Computed values

| Compound | Symmetry | System | Functional | E$_{surf}$ [J m⁻²] |
|---|---|---|---|---|
| CdHg$_2$S$_3$ | Cmc2$_1$ | (100)-oriented surface | r2SCAN+rVV10 | 0.32 |